Computed values

EV93 predicts that YMnAlS4 (space group Imma) (remark: not the ground state) has a largest spin moment on one atom of 4.368 μB.
HISS gives Hf2Ti3VN6 (space group Pm) a largest spin moment on one atom of 2.143 μB.
HSE06 hybrid DFT gives a neutral Ga-on-Mn antisite defect (GaMn) in MnCo3Ga2 (space group Cmmm) (24-atom cell) a largest spin moment on one atom of 3.777 μB.
GGA-PBEsol gives a Mo substitutional on Sn (MoSn) in LiNbO3-type ZnSnO3 (1 in 8) (remark: doubtful: two programs disagree under PBEsol) a largest spin moment on one atom of 1.442 μB.
r2SCAN meta-GGA predicts that MoPO4 (space group Cmcm) (remark: not the ground state) has a largest spin moment on one atom of 1.988 μB.
r2SCAN+rVV10 predicts that Li12Nb4PO13 (space group P1) (remark: doubtful) has a largest spin moment on one atom of 0.154 μB.
GGA-PBEsol predicts that Ba2CrNbO6 (space group Fm-3m) (remark: not the ground state) has a largest spin moment on one atom of 2.388 μB.
HSE06 hybrid DFT predicts that BaGdS2 (space group C2/m) has a largest spin moment on one atom of 6.927 μB.
MVS gives huntite-type TmAl3B4O12 a largest spin moment on one atom of 2.731 μB.
GGA-PBEsol predicts that GdTaO4 (space group P2/c) has a largest spin moment on one atom of 6.870 μB.
r2SCAN meta-GGA gives a Si substitutional on O (SiO) in rock-salt BaO (space group Fm-3m) (6.25% Si) (remark: doubtful) a largest spin moment on one atom of 1.074 μB.
GGA-PBEsol gives Gd2Si2O7(010) (space group P21/c) (5.5 Å film) a largest spin moment on one atom of 6.818 μB.
HISS predicts that AgMnSe2 (space group R3m) (remark: not the ground state) has a largest spin moment on one atom of 4.271 μB.
MS0 predicts that Rb2MnI6 (space group Fm-3m) has a largest spin moment on one atom of 3.319 μB.
GGA-PBEsol predicts that Ba2CrO3F (space group P4/nmm) has a largest spin moment on one atom of 2.348 μB.
LDA+U+SOC predicts that TlCrVI6 (space group P312) has a largest spin moment on one atom of 3.313 μB and a largest orbital moment on one atom, in size of 0.072 μB.